Mo_Zn-doped Zn2SnO4 (P4122) at 6.25% site fraction, 1.5×10²¹ Mo/cm³, periodic array of neutral dopants, site beside 6 O, at the undoped r2SCAN lattice; r2SCAN meta-GGA (remark: not checked against measurements); (EF − E_CBM)_SOC − (EF − E_CBM)_noSOC for the rigid-band pristine host with the same number of electrons 0.000 eV
GaP (F-43m) with 6.25% of the Ga atoms replaced by Sn (1.5×10²¹ cm⁻³), neutral dopants in a periodic supercell, undoped r2SCAN lattice parameters; r2SCAN meta-GGA (remark: not checked against measurements); (EF − E_CBM)_SOC − (EF − E_CBM)_noSOC for the rigid-band pristine host with the same number of electrons 0.000 eV
GaP (F-43m) at a substitutional Si doping level of 7.7×10²⁰ cm⁻³ (P-site dopant fraction x = 3.12%), neutral dopants in a periodic supercell, undoped r2SCAN lattice parameters; r2SCAN meta-GGA (remark: not checked against measurements); change in the Fermi level's distance below the VBM on including SOC (rigid bands of the undoped host holding as many holes) 0.026 eV
cubic ZnS (F-43m) with Al at 3.12% of the Zn positions and a dopant density of 8.0 × 10²⁰ /cm³, neutral dopants in a periodic supercell, undoped r2SCAN lattice parameters; r2SCAN meta-GGA (remark: not checked against measurements); (EF − E_CBM)_SOC − (EF − E_CBM)_noSOC for the rigid-band pristine host with the same number of electrons -0.001 eV
ZnTe (F-43m) at a substitutional P doping level of 2.8×10²⁰ cm⁻³ (Te-site dopant fraction x = 1.56%), periodic neutral dopants, pristine r2SCAN+rVV10 cell; r2SCAN meta-GGA (remark: not checked against measurements); change in the Fermi level's distance below the VBM on including SOC (rigid bands of the undoped host holding as many holes) 0.095 eV
heavily Re-doped In2O3 (Ia-3) with 3.12% substitution on the In sublattice (9.5×10²⁰ cm⁻³), q = 0 dopants repeated periodically, site bonded to 6 O, r2SCAN lattice constants of the undoped host, site point group -3; r2SCAN meta-GGA (remark: not checked against measurements); (EF − E_CBM)_SOC − (EF − E_CBM)_noSOC for the rigid-band pristine host with the same number of electrons -0.001 eV
Fd-3m diamond doped to a level of 5.5×10²¹/cm³ by replacing 3.12% of its C with Sb, neutral dopants in a periodic supercell, undoped r2SCAN lattice parameters; r2SCAN meta-GGA (remark: not checked against measurements); (EF − E_CBM)_SOC − (EF − E_CBM)_noSOC for the rigid-band pristine host with the same number of electrons 0.000 eV
CdTe (F-43m) with Na on 1.56% of the Cd sites (2.3×10²⁰ cm⁻³), periodic array of neutral dopants, at the undoped r2SCAN+rVV10 lattice; r2SCAN meta-GGA (remark: not checked against measurements); change in the Fermi level's distance below the VBM on including SOC (rigid bands of the undoped host holding as many holes) 0.075 eV